First-principles data

DFT-LDA run on Zn2GaAl3O8 in P1, neutral Al-on-Zn antisite (site 2 of 2), 28-atom cell, from the pure elements (remark: doubtful: it includes the strain energy of another functional's geometry) finished: energy of formation = -1.93 eV